Computed values

Compound	Space group	System	Theory	Calculated VBM–CBM gap [eV]
trigonal Ag2As2BaCa	P-3m1	(11-20) in-plane biaxial strain of +2%	LDA+SOC	0.0